Calculated properties

formula  symmetry  theory  result
orthorhombic VPd5  Cmmm, no. 65  DFT-r2SCAN  site-averaged V spin moment (incl. induced contributions) 1.44 μB
LaAg2F6  C2/m  DFT-r2SCAN  site-averaged Ag spin moment (incl. induced contributions) 0.50 μB
LuMnO3  P63cm  DFT-r2SCAN  site-averaged Mn spin moment (incl. induced contributions) 3.85 μB
monoclinic Li4PbCoO6  C2, no. 5  r²SCAN+U  site-averaged Co spin moment (incl. induced contributions) 1 μB